Calculated properties

Task: estimate the optB88-vdW result for La3In4Ge [#140].
Answer: volume 28.9 Å³ per atom